{"formula": "monoclinic HfO2(-111) hydroxylated to 2.3 bridged and 2.3 terminal OH groups/nm²", "case": "surface Hf atom (bonded to 6 O, and to N of the adsorbate; 1.8 Å below the adsorbate-free surface's top heavy atom) beside intact adsorbed tBuNH2, surface coverage 0.76 nm⁻²", "xc": "r²SCAN ΔSCF on r²SCAN+rVV10 geometries", "remark": "its lab check passed, but had no case like this; its calibration, in a metal, may not carry over; less sure for a transition metal in a compound", "core-level Hf 4f7/2 binding energy (from the vacuum level of the adsorbate-free surface, calibrated to one measured line) [eV]": 21.46}